Relaxed structures from a DFT study of As on Se's site in ZnSe (F-43m)

They can include metastable forms and reference structures, such as a clean host or a free molecule. Learned potentials proposed many of the starting structures, and made any amorphous part.

A periodic cell (AsSe127Zn128, net moment 1 μB), relaxed in r2SCAN:
256
Lattice="-11.3332 11.3332 11.3332 11.3332 -11.3332 11.3332 11.3332 11.3332 -11.3332" pbc="T T T"
Zn 8.505 11.333 -8.505
Se 7.088 9.909 -7.089
Zn 8.503 8.493 -5.673
Zn 5.668 11.33 -5.668
Zn 5.662 16.999 -5.663
Se 7.088 7.078 -4.257
Se 4.25 9.916 -4.25
Se 9.917 9.91 -4.256
Se 15.593 4.251 -4.24
Se 12.752 7.085 -4.247
Se 7.08 12.748 -4.25
Se 4.244 15.583 -4.244
Zn 5.669 2.833 -2.832
Zn 17.005 2.833 -2.827
Zn 2.836 5.668 -2.836
Zn 8.505 5.661 -2.833
Zn 14.168 5.665 -2.832
Zn 5.668 8.498 -2.836
Zn 11.333 8.497 -2.832
Zn 2.83 11.336 -2.83
Zn 8.498 11.33 -2.836
Zn 5.661 14.166 -2.83
Zn 2.823 17.002 -2.824
Se 4.251 1.42 -1.417
Se 9.917 1.416 -1.416
Se 15.584 1.416 -1.413
Se 12.749 4.249 -1.416
Se 1.419 4.251 -1.419
Se 7.083 4.252 -1.416
Se 4.25 7.086 -1.418
Se 9.914 7.083 -1.416
Se 1.411 9.926 -1.411
Se 7.08 9.916 -1.418
Se 12.746 9.915 -1.417
Se 9.915 12.747 -1.419
Se 4.24 12.755 -1.411
Se 1.4 15.602 -1.4
Se 7.081 15.581 -1.416
Zn 5.672 0.006 0
Zn 11.332 -0.001 0.001
Zn 17.002 0.001 0
Zn 2.833 2.834 0
Zn 8.502 2.834 0
Zn 14.167 2.833 0.001
Zn 0.001 5.668 -0.001
Zn 5.666 5.668 0.001
Zn 11.331 5.664 0
Zn 2.83 8.505 0
Zn 8.498 8.5 0.001
Zn 14.16 8.494 0
Zn 5.661 11.336 0
Zn -0.007 11.354 0.007
Zn 2.812 14.173 0.007
Zn 8.498 14.165 -0.001
Zn 5.662 16.998 0.002
Zn -0.053 17.019 0.053
Se 4.26 -1.407 1.418
Se 9.916 -1.417 1.418
Se 1.416 1.417 1.416
Se 7.087 1.42 1.418
Se 12.752 1.414 1.418
Se 18.416 1.417 1.419
Se 9.917 4.249 1.419
Se 15.583 4.25 1.418
Se -1.417 4.252 1.416
Se 4.25 4.251 1.417
Se 1.416 7.085 1.415
Se 7.081 7.085 1.417
Se 12.745 7.079 1.418
Se -1.418 9.921 1.418
Se 4.244 9.922 1.417
Se 9.915 9.916 1.417
Se 7.081 12.75 1.415
Se 1.4 12.766 1.435
As -1.387 15.553 1.386
Se 4.245 15.584 1.418
Se 1.44 18.437 1.409
Se -1.414 21.248 1.414
Zn 5.667 -2.833 2.834
Zn 11.332 -2.833 2.835
Zn 2.835 0.001 2.832
Zn 8.501 0.001 2.835
Zn 14.169 -0.003 2.835
Zn -0.002 2.833 2.831
Zn 5.667 2.835 2.835
Zn 11.334 2.832 2.835
Zn 16.999 2.834 2.835
Zn -2.835 5.668 2.834
Zn 2.832 5.668 2.832
Zn 8.499 5.667 2.835
Zn 14.165 5.665 2.835
Zn -0.002 8.504 2.832
Zn 5.662 8.503 2.833
Zn 11.331 8.499 2.835
Zn -2.836 11.341 2.835
Zn 2.823 11.342 2.836
Zn 8.498 11.334 2.832
Zn 5.662 14.168 2.832
Zn -2.843 17.008 2.842
Zn 2.825 17.002 2.835
Zn 0.019 19.835 2.82
Zn -0.053 14.219 2.853
Se -1.419 1.417 4.249
Se 4.25 1.418 4.25
Se 1.412 4.251 4.246
Se -1.417 7.084 4.249
Se 4.249 7.083 4.248
Se 7.083 9.917 4.248
Se -4.239 15.563 4.238
Se -1.397 18.404 4.238
Se 4.252 -4.249 4.251
Se 9.915 -4.248 4.252
Se 1.419 -1.414 4.252
Se 7.085 -1.416 4.25
Se 12.751 -1.417 4.253
Se 9.918 1.417 4.252
Se 15.583 1.415 4.253
Se 7.084 4.25 4.251
Se 12.749 4.248 4.252
Se -4.252 4.25 4.252
Se 9.916 7.082 4.251
Se 15.582 7.081 4.25
Se -4.251 9.914 4.251
Se 1.418 9.913 4.252
Se -1.409 12.727 4.27
Se 4.253 12.748 4.252
Se 1.44 15.575 4.27
Zn 5.667 -5.666 5.667
Zn 11.332 -5.665 5.667
Zn 2.836 -2.834 5.666
Zn 8.5 -2.83 5.671
Zn 14.169 -2.835 5.665
Zn 0 0.001 5.664
Zn 5.666 -0.001 5.665
Zn 11.333 0.003 5.672
Zn -2.835 2.834 5.667
Zn 2.827 2.833 5.661
Zn 8.501 2.835 5.671
Zn 14.163 2.833 5.672
Zn -0.002 5.668 5.666
Zn 5.666 5.667 5.666
Zn 11.331 5.665 5.671
Zn -2.835 8.499 5.667
Zn 2.834 8.498 5.667
Zn 8.498 8.5 5.666
Zn -5.666 11.33 5.666
Zn 0.003 11.319 5.681
Zn 5.668 11.332 5.667
Zn -2.821 14.147 5.669
Zn 2.847 14.163 5.681
Zn -5.661 16.996 5.66
Zn 0.019 16.986 5.669
Se 9.916 -7.082 7.083
Se 7.085 -4.25 7.084
Se 12.751 -4.247 7.083
Se 4.249 -1.417 7.083
Se 9.916 -1.411 7.089
Se 1.413 1.416 7.081
Se 7.081 1.415 7.08
Se 12.744 1.422 7.093
Se -1.418 4.25 7.083
Se 4.24 4.251 7.073
Se 9.915 4.251 7.088
Se -4.251 7.081 7.084
Se 1.415 7.083 7.083
Se 7.082 7.084 7.081
Se 12.751 7.085 7.08
Se -7.083 9.917 7.083
Se -1.418 9.906 7.093
Se 4.25 9.916 7.084
Se 9.915 9.926 7.073
Se -4.252 12.747 7.086
Se 1.421 12.745 7.089
Se 7.083 12.751 7.083
Se -7.078 15.582 7.078
Se -1.414 15.58 7.082
Zn 11.332 -8.499 8.499
Zn 8.501 -5.665 8.501
Zn 5.666 -2.835 8.499
Zn 11.333 -2.828 8.503
Zn 2.829 -0.003 8.497
Zn 8.497 0.01 8.51
Zn -0.001 2.833 8.499
Zn 5.652 2.83 8.486
Zn 11.326 2.84 8.521
Zn -2.835 5.665 8.501
Zn 2.831 5.665 8.498
Zn 8.497 5.669 8.508
Zn -5.666 8.5 8.499
Zn 0 8.494 8.506
Zn 5.667 8.499 8.497
Zn 11.336 8.514 8.486
Zn -8.498 11.337 8.497
Zn -2.833 11.331 8.501
Zn 2.835 11.33 8.504
Zn 8.5 11.335 8.498
Zn 0.003 14.163 8.499
Se 9.917 -9.916 9.917
Se 7.087 -7.082 9.921
Se 4.25 -4.25 9.918
Se 9.918 -4.248 9.917
Se 7.081 -1.42 9.915
Se 4.244 1.412 9.912
Se 9.897 1.433 9.933
Se 1.415 4.249 9.917
Se 7.062 4.242 9.893
Se -7.081 7.085 9.915
Se -1.419 7.079 9.921
Se 4.246 7.085 9.914
Se 9.924 7.103 9.893
Se -9.912 9.922 9.912
Se -4.25 9.916 9.918
Se 1.416 9.915 9.92
Se 7.081 9.919 9.914
Zn 8.502 -8.5 11.334
Zn 5.667 -5.666 11.335
Zn 8.501 -2.829 11.335
Zn -0.001 -0.001 11.333
Zn 5.652 -0.014 11.33
Zn 2.833 2.83 11.33
Zn -0.001 5.664 11.335
Zn 5.663 5.653 11.314
Zn -8.487 8.514 11.33
Zn -2.835 8.499 11.335
Zn 2.832 8.497 11.333
Zn 8.513 8.502 11.314
Zn -11.331 11.333 11.33
Zn 8.479 2.886 11.386
Se 7.084 -4.249 12.75
Se 1.415 1.416 12.749
Se 7.062 1.393 12.742
Se -1.419 4.249 12.749
Se 4.251 4.247 12.747
Se -4.251 7.082 12.75
Se 7.094 7.071 12.73
Se 4.255 9.911 12.749
Se 4.24 -1.427 12.751
Se 1.416 7.083 12.752
Zn 5.666 -2.834 14.168
Zn 2.831 -0.002 14.166
Zn -0.001 2.834 14.164
Zn 5.663 2.814 14.153
Zn -2.835 5.667 14.167
Zn 2.833 5.661 14.161
Zn 5.672 8.493 14.163
Se 1.415 -1.417 15.583
Se -1.419 1.42 15.579
Se 4.246 1.414 15.585
Se -4.251 4.25 15.582
Se 1.416 4.252 15.583
Se 4.256 7.078 15.578
Zn 2.834 -2.833 16.998
Zn 0 0.006 16.994
Zn -2.835 2.835 16.999
Zn 2.832 2.833 16.997
Se 1.416 1.42 18.415

A periodic cell (AsSe127Zn128, charge -1), relaxed in r2SCAN:
256
Lattice="-11.3332 11.3332 11.3332 11.3332 -11.3332 11.3332 11.3332 11.3332 -11.3332" pbc="T T T"
Zn 8.502 11.321 -8.502
Se 9.904 7.093 -7.074
Se 15.582 7.082 -7.084
Se 7.08 9.918 -7.08
Se 12.748 9.916 -7.084
Se 9.915 12.747 -7.084
Zn 16.995 5.668 -5.668
Zn 8.507 8.5 -5.666
Zn 14.164 8.498 -5.668
Zn 5.667 11.332 -5.667
Zn 11.334 11.329 -5.668
Se 12.748 7.082 -4.251
Se 4.257 15.583 -4.257
Se 15.59 4.25 -4.242
Se 4.242 4.25 -4.242
Se 7.08 7.086 -4.249
Se 4.249 9.917 -4.249
Se 9.916 9.924 -4.242
Se 7.083 12.751 -4.249
Zn 17.002 2.834 -2.83
Zn 2.83 5.666 -2.83
Zn 8.502 5.664 -2.846
Zn 14.165 5.668 -2.837
Zn 5.667 8.499 -2.834
Zn 11.334 8.499 -2.837
Zn 2.831 11.335 -2.831
Zn 8.5 11.336 -2.83
Zn 5.662 14.165 -2.832
Zn 2.833 16.992 -2.833
Se 4.25 1.418 -1.416
Se 9.917 1.418 -1.419
Se 15.583 1.417 -1.415
Se 21.25 1.414 -1.415
Se 1.413 4.249 -1.413
Se 12.748 4.249 -1.419
Se 7.084 4.251 -1.419
Se 4.249 7.083 -1.415
Se 9.915 7.082 -1.419
Se 15.582 7.082 -1.416
Se 1.415 9.917 -1.415
Se 7.083 9.917 -1.415
Se 12.748 9.916 -1.416
Se 4.249 12.751 -1.416
Se 1.426 15.595 -1.426
Se 7.08 15.584 -1.415
Zn 5.669 0.003 0.001
Zn 11.331 0.001 -0.002
Zn 2.832 2.831 0.002
Zn 8.501 2.835 -0.003
Zn 14.165 2.835 -0.002
Zn 19.834 2.83 0.002
Zn -0.002 5.67 0.002
Zn 5.667 5.665 -0.002
Zn 11.331 5.665 -0.003
Zn 2.831 8.504 -0.001
Zn 8.501 8.499 -0.002
Zn 14.163 8.497 0.001
Zn 5.662 11.335 -0.001
Zn 0.001 11.358 -0.001
Zn 2.808 14.165 -0.001
Zn 8.496 14.168 0.002
Zn 5.653 16.997 0.003
Zn -0.003 22.654 0.003
Zn -0.056 16.944 0.056
Se 4.257 -1.409 1.417
Se 9.916 -1.417 1.417
Se 15.575 -1.409 1.417
Se 1.415 1.414 1.416
Se 7.086 1.42 1.418
Se 12.746 1.42 1.416
Se 18.417 1.414 1.418
Se -1.417 4.25 1.417
Se 4.249 4.25 1.417
Se 9.916 4.25 1.417
Se 15.583 4.25 1.417
Se 1.415 7.086 1.418
Se 7.086 7.08 1.416
Se 12.746 7.08 1.418
Se -1.417 9.926 1.417
Se 4.257 9.909 1.417
Se 9.916 9.917 1.417
Se 1.426 12.74 1.429
Se 7.08 12.751 1.418
As -1.417 15.583 1.417
Se 4.24 15.583 1.417
Se 1.426 18.426 1.405
Se -1.417 21.24 1.417
Zn 5.662 -2.835 2.835
Zn 11.335 -2.834 2.832
Zn 2.831 -0.004 2.835
Zn 8.501 0.001 2.836
Zn 14.163 0.003 2.833
Zn -0.002 2.83 2.832
Zn 5.667 2.835 2.836
Zn 11.331 2.835 2.837
Zn 17 2.831 2.832
Zn -2.832 5.67 2.832
Zn 2.832 5.669 2.832
Zn 8.501 5.665 2.837
Zn 14.165 5.665 2.836
Zn -0.003 8.513 2.831
Zn 5.669 8.497 2.833
Zn 11.331 8.499 2.836
Zn 2.833 11.333 2.826
Zn 8.497 11.334 2.832
Zn -2.835 11.358 2.835
Zn -0.056 14.222 2.778
Zn 5.653 14.169 2.831
Zn -2.778 16.944 2.778
Zn 2.808 17.001 2.835
Zn 0.001 19.808 2.835
Se 7.083 -1.417 4.249
Se 12.748 -1.416 4.25
Se 4.249 1.417 4.249
Se -4.247 4.249 4.247
Se 1.413 4.251 4.247
Se -1.416 7.086 4.249
Se 4.25 7.082 4.25
Se -4.25 9.918 4.249
Se 7.084 9.916 4.25
Se 7.08 15.582 4.249
Se 15.581 -4.247 4.253
Se 9.915 1.418 4.253
Se 15.582 1.418 4.25
Se 7.084 4.249 4.253
Se 12.748 4.251 4.253
Se 9.917 7.082 4.253
Se 1.419 9.915 4.253
Se -1.405 12.74 4.26
Se 4.251 12.747 4.253
Se -4.26 15.595 4.26
Se 1.426 15.571 4.26
Zn -2.835 14.165 5.642
Zn 0.001 17.001 5.642
Zn 11.335 -5.668 5.666
Zn 8.5 -2.836 5.664
Zn 14.167 -2.834 5.666
Zn 5.667 0.001 5.668
Zn 11.334 0.001 5.671
Zn -2.833 2.831 5.666
Zn 2.83 2.834 5.664
Zn 8.502 2.836 5.679
Zn 14.165 2.832 5.671
Zn -5.664 5.666 5.664
Zn -0.002 5.669 5.666
Zn 5.667 5.668 5.671
Zn 11.33 5.664 5.679
Zn -2.836 8.504 5.666
Zn 2.832 8.501 5.666
Zn 8.498 8.499 5.671
Zn 14.165 8.499 5.668
Zn -5.665 11.335 5.665
Zn -0.008 11.333 5.667
Zn 5.665 11.334 5.666
Zn 2.833 14.174 5.667
Zn -5.667 16.992 5.667
Se 9.916 -7.083 7.083
Se 7.083 -4.251 7.083
Se 12.748 -4.25 7.084
Se 4.249 -1.417 7.083
Se 9.916 -1.424 7.076
Se 1.415 1.417 7.083
Se 7.08 1.414 7.082
Se 12.748 1.418 7.084
Se -1.417 4.25 7.083
Se 4.242 4.25 7.076
Se 9.916 4.25 7.093
Se -4.249 7.083 7.083
Se 1.416 7.082 7.084
Se 7.084 7.082 7.084
Se 12.752 7.086 7.082
Se -7.083 9.917 7.083
Se -1.417 9.909 7.091
Se 4.25 9.916 7.084
Se 9.916 9.924 7.076
Se 1.419 12.747 7.085
Se -4.25 12.751 7.083
Se 7.084 12.75 7.084
Se -1.417 15.583 7.074
Zn 11.331 -8.502 8.501
Zn 8.501 -5.664 8.501
Zn 5.667 -2.832 8.501
Zn 11.334 -2.829 8.501
Zn 2.834 0.001 8.501
Zn 8.507 0 8.5
Zn 0.002 2.835 8.501
Zn 5.666 2.841 8.5
Zn 11.334 2.832 8.525
Zn -2.836 5.665 8.501
Zn 2.837 5.668 8.501
Zn 8.498 5.668 8.525
Zn -5.668 8.499 8.501
Zn -0.001 8.497 8.503
Zn 5.668 8.498 8.502
Zn 11.325 8.5 8.5
Zn -8.501 11.332 8.501
Zn -2.835 11.335 8.496
Zn 2.832 11.334 8.499
Zn 8.498 11.329 8.501
Zn -5.666 14.165 8.496
Zn -0.003 14.169 8.488
Se 7.086 -7.083 9.92
Se 9.915 -4.247 9.918
Se 7.08 -1.418 9.914
Se -1.416 1.42 9.92
Se 4.248 1.414 9.914
Se 9.904 1.407 9.907
Se 1.419 4.249 9.918
Se 7.073 4.238 9.907
Se -7.083 7.086 9.914
Se -1.418 7.08 9.92
Se 4.25 7.082 9.918
Se 9.928 7.093 9.907
Se -9.914 9.918 9.914
Se -4.249 9.917 9.917
Se 1.416 9.916 9.918
Se 7.084 9.916 9.918
Zn 5.667 -5.664 11.335
Zn 8.502 -2.821 11.336
Zn 0.002 0.001 11.335
Zn 5.666 0 11.341
Zn 2.845 2.836 11.336
Zn 0.003 5.665 11.335
Zn 5.691 5.668 11.332
Zn -8.5 8.5 11.341
Zn -2.836 8.499 11.335
Zn 2.837 8.499 11.332
Zn 8.498 8.475 11.332
Zn 5.667 11.329 11.332
Zn 8.555 2.889 11.389
Se 7.084 -4.247 12.749
Se 4.242 -1.424 12.75
Se 1.419 1.418 12.749
Se 7.073 1.407 12.738
Se -4.253 7.082 12.749
Se -1.417 4.25 12.75
Se 4.259 4.25 12.75
Se 1.419 7.082 12.751
Se 7.073 7.093 12.762
Zn 5.667 -2.829 14.168
Zn 2.837 0.001 14.168
Zn 0.003 2.835 14.165
Zn 5.691 2.832 14.168
Zn -2.838 5.665 14.165
Zn 2.845 5.664 14.164
Zn 5.666 8.5 14.159
Se 4.25 -4.25 15.582
Se 1.416 -1.416 15.582
Se -1.418 1.42 15.58
Se 4.25 1.418 15.582
Se 1.419 4.251 15.582
Se -1.417 7.08 15.58
Zn -0.001 0.003 16.997
Zn -2.836 2.835 16.999
Zn 2.837 2.832 16.999
Se 1.416 1.418 18.416
